First-principles data

Compound, Symmetry, Functional, Stiffness coefficient c11 [GPa], Stiffness coefficient c12 [GPa], Stiffness coefficient c13 [GPa], Stiffness coefficient c33 [GPa], Stiffness coefficient c44 [GPa], Stiffness coefficient c14 [GPa]
rhombohedral CoNiCu₂, #160, r²SCAN, 336, 139, 102, 330, 55.0, 33.7
CoCr2TiO6, R3, r2SCAN+U, 360, 163, 148, 311, 103, -1.1